Computed values

compound	symmetry	method	remark	mixing enthalpy with respect to Pm-3m Ni₃Sn and Pm-3m Cu₃Sn [meV per atom]
CuNi₂Sn intermetallic	P4/mmm	vdW-DF2	doubtful: the cell and its end members may not have kept one structure	0.761